Ni3AuN (Cmmm, #65) / r2SCAN / ε′(633 nm) 0.11 / optical dielectric constant (imaginary part, 633 nm) 14
Zr2CoZn (P4/mmm, #123) / r2SCAN / ε′(633 nm) 4.7 / optical dielectric constant (imaginary part, 633 nm) 23
V6Mo5Ir (Immm, #71) / r2SCAN / ε′(633 nm) -2.7 / optical dielectric constant (imaginary part, 633 nm) 31
BaAg2In (R-3m, #166) / r2SCAN / ε′(633 nm) -7.3 / optical dielectric constant (imaginary part, 633 nm) 9.6
PaOBr2 (R3m, #160) / r²SCAN+rVV10 / ε′(633 nm) 3.8 / optical dielectric constant (imaginary part, 633 nm) 0.04
Y2NbC2 (C2/c, #15) / r2SCAN / ε′(633 nm) 3.0 / optical dielectric constant (imaginary part, 633 nm) 8.4
YPt2Sn (Cmcm, #63) / r2SCAN / ε′(633 nm) -0.87 / optical dielectric constant (imaginary part, 633 nm) 16
EuRu2Si2 (I4/mmm) / r2SCAN / ε′(633 nm) 3.9 / optical dielectric constant (imaginary part, 633 nm) 15
RhCu3 (Pm-3m, #221) / r2SCAN / ε′(633 nm) -9.3 / optical dielectric constant (imaginary part, 633 nm) 18
SrSn2Bi (P4/mmm, #123) / r²SCAN+rVV10 / ε′(633 nm) -24 / optical dielectric constant (imaginary part, 633 nm) 18
AgZn (I41/amd, #141) / r2SCAN / ε′(633 nm) -21 / optical dielectric constant (imaginary part, 633 nm) 14
La2Ni4In3 (Cmce, #64) / r2SCAN / ε′(633 nm) 1.7 / optical dielectric constant (imaginary part, 633 nm) 17